Calculated properties

According to r²SCAN+rVV10, a neutral C atom on Si's site in clean Si(001)-2×1, strained by +1.5% in its plane (simulation box cross-sectional area: 2.44 nm2) has a mean length of the C atom's bonds to the host (in the sixth atomic layer) of 2.02 Å and a mean length of the C atom's bonds to the host (in the ninth atomic layer) of 2.03 Å.